Simulation summary

interstitial O in amorphous In-Ga-Zn-O with an In:Ga:Zn atomic ratio of 1:1:4, site adopting a peroxide structure at charge 0, where one O sits 2.00 Å from Zn and 2.20 Å from In, and the other 1.97 and 1.99 Å from two Zn, electron chemical potential at the CBM, energies relative to ½O2 by HSE06 (remark: a learned potential made the glass; not checked against measurements, and a related check on crystals missed; a single hole may be bound too weakly; one site in one model; includes a lasting rearrangement of the glass; a lower form of another sort isn't counted) => formation energy (charge -1) 0.07 eV
amorphous Ga-Zn oxide (Ga:Zn = 5:1), Ga atom (bonded to 4 O at 1.84 to 1.90 Å) (the higher in coupling of 2 such), defect-free, quenched sample 7 by LAK on r2SCAN geometries (remark: such values missed their lab check; a learned potential made the glass; the sign means little, as η is near 1) => quadrupole coupling C_Q of ⁷¹Ga 17.5 MHz